Computed values

GaN(0001) with F:Ga(top) = 3:4 after 5.7 HF per nm² have adsorbed, reaction HF(g) → HF(surface, split or whole), 1.05 nm² cell
functional: rev-vdW-DF2//r2SCAN+rVV10
remark: not checked against measurements; a rebuilt layer, which a real surface needn't reach; the polar slab has an unscreened field
mean reaction energy (from zero up to this coverage): -1.23 eV
mean reaction energy (from 3.8 per nm² up to this coverage): -0.90 eV

previously adsorbate-free (110) face of rutile-structure GeO$_2$ in which 2 chlorine atoms take the place of each of 5.6 oxygen atoms per nm², reaction O(surface) + 2 HCl(g) → 2 Cl(surface) + H2O(g), 1.07 nm² cell
functional: r2SCAN+rVV10
remark: not checked against measurements; a rebuilt layer, which a real surface needn't reach; sensitive to the slab's thickness
mean reaction energy (from zero up to this coverage): -0.56 eV
mean reaction energy (from 3.7 per nm² up to this coverage): -0.06 eV

initially unpassivated tungsten (110) surface with nitrogen adsorbed to an areal density of 7.1 atoms/nm², reaction NH3(g) → N(surface) + 3/2 H2(g), 0.85 nm² cell
functional: RPBE//r2SCAN+rVV10
remark: r2SCAN+rVV10 missed its lab check
mean reaction energy (from zero up to this coverage): -0.59 eV